Computed values

r²SCAN-D4//ωB97X-D3(BJ) predicts that gaseous Si(OMe) (name: methoxosilicon) (remark: not checked against measurements) has an IE_v of 6.90 eV, a first adiabatic ionization energy of 6.37 eV, an electron affinity (vertical) of 0.49 eV, an electron affinity (adiabatic) of 0.64 eV and a VDE of the anion of 0.79 eV.